HSE12s predicts that TiNb2Ni2Ru [I4/mmm] (remark: doubtful: the cell and its end members may not have kept one structure) has an enthalpy of mixing ΔH_mix from the P4/mmm end members TiNb2Ru3 and TiNb2Ni3 of -15.57 meV/atom.
BEEF-vdW predicts that Ti2Nb4NiRu5 [I4/mmm] (remark: doubtful: the cell and its end members may not have kept one structure) has an enthalpy of mixing ΔH_mix from the P4/mmm end members TiNb2Ru3 and TiNb2Ni3 of -7.963 meV/atom.
PET-OMat-S (machine-learned potential) gives Ti2Nb4Ni5Ru [I4mm] (remark: doubtful: the cell and its end members may not have kept one structure) an enthalpy of mixing ΔH_mix from the P4/mmm end members TiNb2Ru3 and TiNb2Ni3 of 1.730 meV/atom.